DFT results

With r²SCAN, we obtain for the (01-1) surface plane of triclinic Ga2AlAsSe3 (P1) a surface energy of 0.45 J/m².
With r²SCAN, we obtain for hexagonal LuAuS2 (P6_3/mmc) an energy of formation of -1.46 eV per atom.
With r²SCAN, we obtain for tetragonal Hg2SnSiP4 (I-4) a lattice thermal conductivity in its best direction at 300 K by the Boltzmann equation in r2SCAN of 2.04 W/(m K).
Calculations on CsYZnTe3 (Cmcm) with DD-r²SCANH with spin-orbit coupling yield an excess of the least direct gap over the band gap by DD-r2SCANH of 0.03 eV.
Calculations on hexagonal Y9Mg4Co (P6_3/mmc) with r²SCAN yield an energy of formation of -0.09 eV per atom.
With r²SCAN+rVV10, we obtain for orthorhombic Tl2P2S6 (Immm) a computed band gap of 1.93 eV.
With r²SCAN+rVV10, we obtain for CdSiP2 chalcopyrite a density of 3.99 g/cm³, an energy above competing phases of -121 meV/atom and a cohesive energy of 3.59 eV/atom. Measurements on it find a density of 4 g/cm³ (chalcopyrite).
Calculations on tetragonal BaGeO3 (I4_1/a) with HSE06 yield a computed least direct gap of 3.41 eV, a density of 5.67 g/cm³ and an energy above competing phases of 202 meV/atom. When BaGeO3 (hexagonal) is measured, the density is 4.73 g/cm³.
Calculations on K2NaMnO4 (P21/m) with r²SCAN+U yield a lowest optical vibration of 61 cm⁻¹.
With r²SCAN, we obtain for orthorhombic Er4SiTe3 (Cmmm) a width of the hyperbolic range of photon energy of 0.00 eV, a chroma C* of 4, a lightness L* of 63, a redness a* of -2, a yellowness b* of 4 and a least plasma energy over polarisations of 3.39 eV.
Calculations on the (31-1) surface plane of monoclinic Zr2Ti2N3 (C2/m) with r²SCAN yield a surface energy of 1.63 J/m².
Calculations on BaSeO4 (Pnma) with HSE06 yield a computed band gap of 6.20 eV.